Calculated properties

compound & space group & case & functional & remark & result \\
\hline
Au$_4$S$_4$I$_3$Br & P1, triclinic & - & HSE06+D3(BJ) & - & bulk modulus 29 GPa \\
CsC$_2$O$_2$ & C2/m, monoclinic & uniaxial strain ∥ [010]: -1.2% & r²SCAN & without LO-TO splitting & maximum zone-center phonon frequency (no LO-TO splitting) 1790 cm⁻¹ \\